formula & space group & system & method & electronic density of states near the Fermi level (within about 0.4 eV) [states/eV per atom] \\
\hline
In3Ga2Te5 & C2/m & neutral Te-on-Ga antisite, 30-atom cell & HISS & 0.353 \\